Simulation summary

With r²SCAN, we obtain for Eu2IrGa3 in P63/mmc a reflectivity (450 nm) of 45 %, a reflectivity (550 nm) of 49 %, a reflectivity (633 nm) of 49 % and a reflectivity (650 nm) of 50 %.
With r²SCAN, we obtain for KLaO2 in R-3m an effective hole mass parallel to the ab plane of 2.4 m₀ and a c-axis hole effective mass of 8.8 m₀.
Calculations on CoSr5 in Pnma with r²SCAN yield a maximum integrated spin magnetization within an atomic sphere of 1.96 μB and an altermagnetic stabilisation energy, min E_other − min EAM of -54 meV per magnetic atom.
Calculations on NSbSe in P2_1/c with r²SCAN+rVV10 yield a smallest nitrogen–nitrogen separation d_min of 1.09 Å and a minimum Sb–Se interatomic distance of 2.56 Å.
Calculations on FeTi8Zn3 in P4/mmm with r²SCAN yield a total magnetic moment per atom of 0.00 μB per atom.
Calculations on Mn2Si in P-62m with r²SCAN yield a minimum Mn–Si interatomic distance of 2.34 Å.
With r²SCAN shifted to the HSE06 gap with spin–orbit coupling, we obtain for Cs2LiBiF6 in Fm-3m a static index of refraction (electronic only) of 1.65, an optical permittivity ε_opt of 2.73, a n(589 nm) of 1.68, an Abbe number Vd of 40, a direct absorption onset at α = 1 μm⁻¹ of 5.52 eV and a calculated offset of the absorption onset above the band gap of 0.55 eV.
With r²SCAN, we obtain for Ca2H5Rh in I4mm a distance to the convex hull of 0.0 meV per atom, an E_coh of 3.34 eV/atom and a ρ of 3.35 g cm⁻³. In the lab, Ca2H5Rh (fluorite-type metal lattice, Fm-3m) shows a density of 3.4 g/cm³.
With r²SCAN, we obtain for K2Li2S4Zr in C2/m an electron effective mass along b of 0.30 m₀ and an effective electron mass in the c direction of 0.75 m₀.
Calculations on I3RhSr4 in P2/c with r²SCAN+rVV10 yield a plasma energy of 1.01 eV, an RMS Fermi velocity of 2.10 ×10⁵ m/s, a resistivity–mean free path product (ρλ) of 110 ×10⁻¹⁶ Ω m², a min. plasma freq. of 0.89 eV, a ħω_p (max) of 1.21 eV and a product of bulk resistivity and mean free path (ρ0λ) along the optimal axis of 87.5 ×10⁻¹⁶ Ω m².
Calculations on I8Mn2PuRb in P-3 with r²SCAN+U yield a mean Bader basin volume V_Bader of Rb of 37.0 Å^3, a mean Bader basin volume V_Bader of Mn of 16.6 Å^3, a mean Bader basin volume V_Bader of Pu of 23.2 Å^3 and a mean Bader basin volume V_Bader of I of 54.5 Å^3.
With r²SCAN shifted to the HSE06 gap, we obtain for O8P2TaTl in C2/m a RI at 589 nm (along b) of 1.80, a principal refractive index at 589 nm (36° from a) of 1.81 and a refractive index (589 nm, 39° from c) of 1.83.
With r²SCAN+rVV10, we obtain for C12H14ClN3 in P-1 a me* at 12° from [1−10] of 0.97 m₀, a me* at 5° from [110] of 4.0 m₀ and a me* at 4° from the ab-plane normal of 26 m₀.
With r²SCAN+rVV10, we obtain for K2PaSe4Tl in P2/m a minimum Pa–Se interatomic distance of 2.69 Å, a minimum K–Se interatomic distance of 3.18 Å and a minimum Tl–Se interatomic distance of 3.18 Å.
With r²SCAN, we obtain for CaCuPdY in Amm2 a width of the hyperbolic frequency range of 0.00 eV and an average interband ε₂ between 800 and 2500 nm of 36.
With HSE, we obtain for Br6KNa2Y in R3 a calculated energy gap of 5.79 eV.